DFT results

| Crystal | Symmetry | Case | Theory | Remark | Top optical phonon [cm⁻¹] |
|---|---|---|---|---|---|
| tetragonal AgIn$_5$ | P4/mmm, no. 123 | - | PET-OMAD-S (machine-learned potential) | without LO-TO splitting | 116 |
| monoclinic TeAsI | C2/m, no. 12 | - | vdW-DF3-opt1 | without LO-TO splitting | 210 |
| hexagonal FeCo$_6$Ge | P$\bar{6}$m2, no. 187 | - | r2SCAN | without LO-TO splitting | 288 |
| tetragonal Au$_2$CdSnS$_4$ | I$\bar{4}$2m, no. 121 | - | SevenNet-0 (machine-learned potential) | doubtful: it relaxed to a cell whose proportions differ from the given one's by over 8%; without LO-TO splitting | 229 |
| ScI3 | P63/m | - | PBEsol | without LO-TO splitting | 236 |
| orthorhombic V$_5$InC$_2$ | Immm, no. 71 | - | PET-OMat-S (machine-learned potential) | without LO-TO splitting | 631 |
| trigonal Au$_5$Cu$_4$Bi | P3m1, no. 156 | - | PET-OMAD-S (machine-learned potential) | without LO-TO splitting | 202 |
| tetragonal Zr$_2$TiGa$_3$ | P4/mmm, no. 123 | - | PBEsol | without LO-TO splitting | 215 |
| tetragonal Fe$_3$ZnCd$_2$ | P4/mmm, no. 123 | - | LDA | without LO-TO splitting | 268 |
| tetragonal Ti$_2$CrIr$_2$NiGa$_2$ | P$\bar{4}$m2, no. 115 | - | PET-OMat-S (machine-learned potential) | without LO-TO splitting | 270 |
| InGaAs2 | P3m1 | on the lattice of InGaP2 | BEEF-vdW | without LO-TO splitting | 273 |
| hexagonal Ta$_2$RuAl$_3$ | P6$_3$/mmc, no. 194 | - | MACE-MPA-0 (machine-learned potential) | without LO-TO splitting | 438 |